Simulation summary

Within r²SCAN, a gold-on-silver substitution (AuAg) in WPd2Ag (No. 123) (12.5% Au doping) is found to have a unit-cell parameter a of 2.787 Å, a length of lattice vector c of 8.006 Å, a ⟨d⟩ from the doped site to its 12 NNs of 2.856 Å and a per-atom volume change ΔV/V_0 of 0.116 %.
Within r2SCAN+D3(BJ), TaMoSSe3 (No. 156) is found to have a unit-cell parameter a of 3.343 Å and a length of lattice vector c of 25.57 Å.
A zinc-on-iridium substitution (ZnIr) in MnFeIrAl (No. 160) (substituted fraction x = 1/8) was studied in PBEsol (remark: doubtful), where its unit-cell parameter a equals 4.113 Å, its length of lattice vector c equals 10.08 Å, its ⟨d⟩ from the doped site to its 8 NNs equals 2.500 Å and its per-atom volume change ΔV/V_0 equals -0.246 %.
Within r²SCAN, Ga substituting for Cu (6-fold site) in Ti3Cu3O (Fd-3m) (1 in 12) is found to have a unit-cell parameter a of 11.20 Å, a ⟨d⟩ from the doped site to its 6 NNs of 2.446 Å and a per-atom volume change ΔV/V_0 of 0.610 %.
Within r²SCAN, a zinc-on-aluminum substitution (ZnAl) (site 1 of 3) in Mg5Al9 (No. 166) (substituted fraction x = 1/36) is found to have a unit-cell parameter a of 5.354 Å, a length of lattice vector c of 32.09 Å, a ⟨d⟩ from the doped site to its 6 NNs of 2.668 Å and a per-atom volume change ΔV/V_0 of -0.314 %.
In7P3AsSb3 (No. 8) was studied in r²SCAN, where its unit-cell parameter a equals 7.607 Å, its b lattice parameter equals 4.392 Å and its length of lattice vector c equals 25.32 Å.
Within HSE06, a calcium-on-lanthanum substitution (CaLa) (7-fold site) in La3BiO7 (No. 63) (substituted fraction x = 1/12) is found to have a unit-cell parameter a of 7.760 Å, a b lattice parameter of 11.19 Å, a length of lattice vector c of 7.952 Å, a ⟨d⟩ from the doped site to its 7 NNs of 2.457 Å and a per-atom volume change ΔV/V_0 of -0.872 %.
Substitutional hafnium (HfTa) in body-centered cubic Ta (substituted fraction x = 1/32) was studied in r²SCAN, where its unit-cell parameter a equals 3.315 Å, its ⟨d⟩ from the doped site to its 8 NNs equals 2.919 Å and its per-atom volume change ΔV/V_0 equals 0.545 %.
Within HSE06, a 2D sheet of AgAuCl4 is found to have a unit-cell parameter a of 4.363 Å, a b lattice parameter of 13.21 Å and a thickness d from the bottommost to the topmost atom of 2.877 Å.
Within rVV10, ordered PtSe1.2Te0.8 (No. 2) is found to have a unit-cell parameter a of 3.950 Å, a b lattice parameter of 6.629 Å and a length of lattice vector c of 14.58 Å.
Within PBEsol, Ta2Co3Cu3 (No. 8) is found to have a unit-cell parameter a of 8.336 Å, a b lattice parameter of 3.596 Å, a length of lattice vector c of 7.249 Å, a mass density of 12.40 g/cc, an avg. NN distance r_NN of 2.525 Å and a lattice angle β of the conventional cell of 116.0 degrees.
A tellurium-on-bromine substitution (TeBr) (site 3 of 6) in RbGaBr6 (No. 1) (substituted fraction x = 1/18) was studied in PBEsol, where its unit-cell parameter a equals 6.346 Å, its b lattice parameter equals 6.785 Å, its length of lattice vector c equals 7.351 Å, its average distance from the dopant atom to the nearest neighboring atom equals 2.531 Å and its per-atom volume change ΔV/V_0 equals 1.212 %.
Within r2SCAN+rVV10, As substituting for P (site 2 of 2) in P2WO8 (C2/m) (1 in 8) is found to have a unit-cell parameter a of 15.51 Å, a b lattice parameter of 5.162 Å, a length of lattice vector c of 6.934 Å, a ⟨d⟩ from the doped site to its 4 NNs of 1.664 Å and a per-atom volume change ΔV/V_0 of 1.513 %.
Within r²SCAN, L12 TaRh3 (No. 221) is found to have a unit-cell parameter a of 3.864 Å. Measurements on it find a = 3.86 Å (L1_2).
Within PBEsol, Fe3Co2 (No. 139) is found to have a unit-cell parameter a of 2.798 Å, a length of lattice vector c of 14.08 Å, a mass density of 8.601 g/cc, an avg. NN distance r_NN of 2.425 Å and a shortest interatomic distance of 2.424 Å.
A silicon-on-bismuth substitution (SiBi) in AuBiOS (No. 67) (substituted fraction x = 1/8) was studied in r²SCAN, where its unit-cell parameter a equals 5.651 Å, its b lattice parameter equals 5.693 Å, its length of lattice vector c equals 9.114 Å, its ⟨d⟩ from the doped site to its 4 NNs equals 1.717 Å and its per-atom volume change ΔV/V_0 equals -0.627 %.
Within r²SCAN, a cadmium-on-tin substitution (CdSn) in Pd9Ag2Sn (No. 123) (substituted fraction x = 1/4) is found to have a unit-cell parameter a of 4.003 Å, a length of lattice vector c of 11.69 Å, a ⟨d⟩ from the doped site to its 12 NNs of 2.817 Å and a per-atom volume change ΔV/V_0 of -0.121 %.
Within PBEsol, a platinum-on-rhodium substitution (PtRh) in LaMnRhGe2 (No. 119) (substituted fraction x = 1/6) is found to have a unit-cell parameter a of 4.105 Å, a length of lattice vector c of 10.70 Å, a ⟨d⟩ from the doped site to its 4 NNs of 2.496 Å and a per-atom volume change ΔV/V_0 of 0.379 %.
Within PBEsol, a (110) surface slab of MgSc3Ir2 (with a thickness of about 9 Å, orientation given in the ordered crystal's own axes) is found to have a unit-cell parameter a of 4.391 Å, a b lattice parameter of 11.77 Å, an avg. NN distance r_NN of 2.715 Å and a thickness d from the bottommost to the topmost atom of 6.991 Å.
A rhenium-on-platinum substitution (RePt) in PtCoO2 (No. 166) (substituted fraction x = 1/7) was studied in r²SCAN, where its unit-cell parameter a equals 2.820 Å, its length of lattice vector c equals 17.86 Å, its ⟨d⟩ from the doped site to its 2 NNs equals 1.985 Å and its per-atom volume change ΔV/V_0 equals 0.209 %.
WPd8 (No. 139) was studied in r²SCAN, where its unit-cell parameter a equals 8.274 Å, its length of lattice vector c equals 3.925 Å, its mass density equals 12.79 g/cc, its avg. NN distance r_NN equals 2.695 Å and its shortest interatomic distance equals 2.676 Å.
Within r²SCAN, an aluminum-on-titanium substitution (AlTi) in ZnTiF6 (No. 163) (substituted fraction x = 1/6) is found to have a unit-cell parameter a of 4.919 Å, a length of lattice vector c of 9.142 Å, a ⟨d⟩ from the doped site to its 6 NNs of 1.811 Å and a per-atom volume change ΔV/V_0 of -2.563 %.
Te substituting for Bi (site 2 of 2) in RbKSn2Bi2 (P3m1) (1 in 8) was studied in r²SCAN, where its unit-cell parameter a equals 4.564 Å, its length of lattice vector c equals 13.34 Å, its ⟨d⟩ from the doped site to its 3 NNs equals 3.054 Å and its per-atom volume change ΔV/V_0 equals 0.294 %.
A silver-on-silicon substitution (AgSi) in MnP-type PtSi (substituted fraction x = 1/16) was studied in r²SCAN, where its unit-cell parameter a equals 5.635 Å, its b lattice parameter equals 3.581 Å, its length of lattice vector c equals 6.018 Å, its ⟨d⟩ from the doped site to its 8 NNs equals 2.732 Å and its per-atom volume change ΔV/V_0 equals 0.721 %.
Ga6PAs2Sb3 (No. 1) was studied in r²SCAN, where its unit-cell parameter a equals 4.154 Å, its b lattice parameter equals 7.192 Å and its length of lattice vector c equals 10.98 Å.
Ba2La2Co4O11 (No. 47) was studied in PBEsol, where its unit-cell parameter a equals 3.794 Å, its b lattice parameter equals 7.529 Å and its length of lattice vector c equals 7.895 Å.
Within HSE06, a sulfur-on-oxygen substitution (SO) (site 1 of 2) in Ca2ZrPbO6 (No. 146) (substituted fraction x = 1/24) is found to have a unit-cell parameter a of 5.751 Å, a length of lattice vector c of 14.68 Å, a ⟨d⟩ from the doped site to its 4 NNs of 2.542 Å and a per-atom volume change ΔV/V_0 of 2.762 %.
Within r²SCAN, Zn substituting for Hg in a sheet of CdHgTe2 (1 in 8) is found to have a unit-cell parameter a of 6.418 Å, a thickness d from the bottommost to the topmost atom of 3.839 Å, a ⟨d⟩ from the doped site to its 2 NNs of 2.461 Å and a change in the in-plane area per atom of -0.218 %.
Within r²SCAN, PdIn (Pm-3m) is found to have a unit-cell parameter a of 3.266 Å. Experiment gives it a = 3.249 Å (B2).
A tin-on-silicon substitution (SnSi) in ScPdSi (No. 62) (substituted fraction x = 1/8) was studied in r²SCAN, where its unit-cell parameter a equals 6.619 Å, its b lattice parameter equals 4.148 Å, its length of lattice vector c equals 7.425 Å, its ⟨d⟩ from the doped site to its 9 NNs equals 2.841 Å and its per-atom volume change ΔV/V_0 equals 2.876 %.
Within PBEsol, BeO (P42/mnm) is found to have a unit-cell parameter a of 4.608 Å and a length of lattice vector c of 2.687 Å. Experimentally, BeO (P42/mnm) has a = 4.75, c = 2.74 Å (β, high-temperature phase, prepared at 2100 C, X-ray diffraction).
An indium-on-titanium substitution (InTi) in Cu3Au-type TiPt3 (substituted fraction x = 1/8) was studied in r²SCAN, where its unit-cell parameter a equals 3.932 Å, its ⟨d⟩ from the doped site to its 12 NNs equals 2.841 Å and its per-atom volume change ΔV/V_0 equals 0.852 %.